{"formula": "MgAuSn", "sg": "F-43m", "case": "keeping the MgCuSn lattice", "xc": "PBE", "minimum optical phonon frequency ω_min at the Γ point (imaginary modes negative) [1/cm]": 160.3}
{"formula": "Ga₂TeSe", "case": "isolated sheet, in-plane uniaxial ε = +2%, ⊥ shortest lattice translation, other dimensions kept constant", "xc": "PBEsol", "minimum optical phonon frequency ω_min at the Γ point (imaginary modes negative) [1/cm]": 47.47}